a mean-field microkinetic model on r²SCAN+rVV10//rev-vdW-DF2 (worse than guessing on published processes) run on thermal ALD of Mo on Mo(111) from Mo((CH3)3CN)2(N(CH3)2)2, then B2H6, doses: 10 Pa for 2 s then 100 Pa for 10 s, with 5 s purges (remark: this model missed its lab check; the model has no sink for the precursor's carbon, so any that stays limits growth; saturation is unsure, as dense layers rebuild the surface; no growth of Mo, with solid B favoured; that may be false, as this functional puts deposition too far uphill) finished: net number of Mo atoms deposited per unit area per cycle at 200 °C = 0.00 atoms/nm²
a mean-field microkinetic model on rev-vdW-DF2 (worse than guessing on published processes) run on thermal ALD MoSi2 from MoF6 + SiH3Cl (in that order) on Mo/Si-terminated tetragonal MoSi2(110), doses: 10 Pa for 2 s then 100 Pa for 10 s, with 5 s purges (remark: this model missed its lab check; some by-products' volatility is assumed; saturation is unsure, as dense layers rebuild the surface; no growth of MoSi2; that may be false, as this functional puts deposition too far uphill; the outcome rests on a by-product's vapour pressure, which is very unsure; a gap in growth may be false, as a full layer can jam in the model) finished: net number of Mo atoms deposited per unit area per cycle at 100 °C = 0.020 atoms/nm², net number of Si atoms deposited per unit area per cycle at 100 °C = 0.040 atoms/nm²
a mean-field microkinetic model on RPBE//rev-vdW-DF2 (worse than guessing on published processes) run on thermal ALD of Mo2N on Mo/N-terminated β-Mo2N(001) from Mo(CO)6, then N2H4, doses: 10 Pa for 2 s then 100 Pa for 10 s, with 5 s purges (remark: this model missed its lab check; the model lacks some of a nitride's states, so a lack of growth may be false; growth from the precursor alone may be false; the model has no sink for the precursor's carbon, so any that stays limits growth; saturation is unsure, as dense layers rebuild the surface; unlimited, CVD-like growth from an endless supply of gas, off the film's composition; the precursor alone deposits more if its residues can form a compound; not yet steady) finished: net number of Mo atoms deposited per unit area per cycle at 300 °C = 12 atoms/nm², net number of N atoms deposited per unit area per cycle at 300 °C = 12 atoms/nm², net number of Mo atoms deposited per unit area per cycle at 400 °C = 7.3 atoms/nm², net number of N atoms deposited per unit area per cycle at 400 °C = 7.3 atoms/nm²